First-principles data

Ga2In3N3Sb2 (#44); DFT (r2SCAN); formation enthalpy -0.1 eV per atom
SrN6 (#11); revM11; lowest photon energy hν with α ≥ 10 μm⁻¹ 10.71 eV; 589 nm reflectivity 5.791 %; n at 589 nm 1.634; extinction coefficient κ (λ = 589 nm) 0.000; n at 193 nm 1.754; extinction coefficient κ (λ = 193 nm) 0.000
NiCuO6 (R-3); DFT (LDA); D(E) averaged from about 0.2 eV below to about 0.2 eV above E_F 0.840 states/eV per atom
NaClF (#139); hybrid DFT (HSE06); electron band mass 1.04 m₀
AgSeO2F (#11); SevenNet-0 (machine-learned potential); formation enthalpy -0.9 eV per atom
Ni4Hf3Ge4 (#71); DFT (r2SCAN); average volume per atom 15 Å^3/atom
Sn3Pd2Co6Sb (#25); hybrid DFT (HSE06); total magnetic moment per atom 0.8 Bohr magnetons per atom
TaZr3Se8 (#164); hybrid DFT (HSE06); D(E) averaged from about 0.4 eV below to about 0.4 eV above E_F 0.213 states/eV per atom
ZnAg2BaSi (#44); PET-MAD-S 1.6 (machine-learned potential); isotropic shear modulus μ (Hill approximation) 11.46 GPa; polycrystalline Young's modulus (Hill) 32.09 GPa; Hill-averaged Poisson ratio 0.400; polycrystalline P-wave velocity 3.251 km s⁻¹; polycrystalline transverse sound velocity 1.329 km s⁻¹; Debye temperature derived from elastic moduli 157.8 K
ordered BaNa2SnSe0.5S2.5Te (#8); PET-OMat-S+D3(BJ) (machine-learned potential); bulk modulus 28 GPa
VCs2Br4I2 (#139); DFT-PBEsol (remark: doubtful: the cells may be in different spin or electronic states, so their differences needn't come from the stated change); total magnetic moment per atom 0.1 Bohr magnetons per atom
PtIrMnMg (#216); rMS-RPBEl (remark: not the ground state); D(E) averaged from about 0.2 eV below to about 0.2 eV above E_F 0.657 states/eV per atom; Fermi velocity averaged over the Fermi surface 3.213 10⁵ m/s; degree of spin polarisation around E_F 61.56 %; largest local spin magnetic moment μ_spin 3.779 μ_B